crystal  symmetry  theory  remark  ΔHf [eV/atom]
Lu3InN2  P6_3/mmc  PET-OMat-S (machine-learned potential)  -  -1.4
TiTaCo3Ni  R3m  PET-OMat-S (machine-learned potential)  -  -0.3
Pb3SnS2Se2  Pmm2  PBEsol  -  -0.5
Li3MgRh4Zn4  Cm  PET-OMat-S (machine-learned potential)  -  -0.3
Ba5Sb2OSe  P4/mmm  r2SCAN+D4  doubtful: it includes the strain energy of another functional's geometry  -1.9
Zn6STe5  P3m1  HSE06  -  -0.6
Cs2CaSnO4  P1  MS-B86bl  doubtful: it includes the strain energy of another functional's geometry  -1.6
HfZrPt12In2  I4/mmm  rMS-RPBEl  -  -0.8
Ag2PbS3  Cc  PET-OMat-S (machine-learned potential)  -  -0.1
Ba2AgLiTe2F2  P-4m2  rSCAN  doubtful: it includes the strain energy of another functional's geometry  -2.4
PbTl2Se2O8  R-3m  HSE06  -  -0.9
Au4Ag  I4/m  r2SCAN  -  0.0
Mo2Ir3Au3  Pmmn  MACE-MPA-0 (machine-learned potential)  -  0.1
C8H10BrNO  P-1  r2SCAN+D3(BJ)  -  -0.3
SnZn2SeTe2  P3m1  PBEsol  -  -0.3
Nb4PbC2  R-3m  PET-MAD-S 1.6 (machine-learned potential)  -  -0.4